DFT results

* cubic scandium(III) oxide [Ia$\bar{3}$], F$_{\mathrm{O}}$-V$_{\mathrm{Sc}}$ associate, charge -2, on the Sc site with 6 O at 2.12 Å, atom: Sc with 5 O at 1.97 to 2.18 Å and 1 F at 2.24 Å, 2.2 Å from the defect: HSE06 ΔSCF on r2SCAN geometries (remark: such values missed their lab check, which had only other elements) core-level Sc 2p binding-energy shift (relative to the same site in the perfect crystal) -0.46 eV, core-level Sc 2p binding-energy shift (relative to the mean over Sc's sites in the perfect crystal) -0.49 eV